hydroxylated α-Al₂O₃(0001) slab carrying 15.3 bridging OH groups per square nanometer of surface, C atom (in a molecule with no bond to the surface; bonded to H, 2 C and Zr; one of 5 alike) of intact adsorbed ZrCp(NMe2)3, adsorbed at an areal density of 0.73/nm²; r2SCAN ΔSCF on r2SCAN+rVV10 geometries (remark: not checked against measurements); C 1s core-level shift (CLS) vs. C bonded to H, 2 C and Zr in gas-phase ZrCp(NMe2)3: -0.97 eV; initial-state part of the C 1s shift (relative to C bonded to H, 2 C and Zr in gaseous ZrCp(NMe2)3): -0.28 eV; final-state (screening) part of the C 1s shift (relative to C bonded to H, 2 C and Zr in gaseous ZrCp(NMe2)3): -0.69 eV
amorphous In-Ga-Zn-O (In:Ga:Zn = 1:3:6), O atom (neighbours Ga at 1.89 Å (which has 4 O), Zn at 2.00 Å (4 O), In at 2.15 Å (5 O), Zn at 2.16 Å (3 O); 2.4 Å from the defect) at an O vacancy (charge 0; the missing O was bonded to 1 Ga and 3 Zn; nearest metals Zn at 1.5 Å, Ga at 2.2 Å, Zn at 2.4 Å, Zn at 2.6 Å and Ga at 3.1 Å); LAK ΔSCF on r2SCAN geometries (remark: not checked against measurements; a learned potential made the glass; it may ionize in a larger cell); O 1s BE shift vs. mean O BE of the defect-free film: 0.06 eV
amorphous In-Ga-Zn-O (In:Ga:Zn = 1:4:1), O atom (bonded to 1 In and 2 Ga; 1.96 Å from the defect) at interstitial H (charge +1; as a hydroxyl; nearest metals Ga at 2.4 Å, Zn at 2.5 Å, Ga at 3.1 Å, Ga at 3.2 Å and Ga at 3.3 Å); r²SCAN (remark: not checked against measurements; a learned potential made the glass; includes a lasting rearrangement of the glass; without the cell's charged background, about 0.2 eV higher per unit of positive charge; with the core hole its sign may differ); initial-state contribution to the O 1s binding energy shift from the average over O atoms in the defect-free film: 0.31 eV; change in the atom's initial-state O 1s binding energy on introducing the defect: 0.36 eV
Cu substituting for Si at the Σ3 (112)[1-10] symmetric tilt grain boundary in fluorite CoSi2, 0.96 solute atoms per nm²; GGA-PBEsol (remark: not checked against measurements); segregation energy at the most favourable site relative to the corresponding bulk CoSi₂ site, negative if bound: -1.13 eV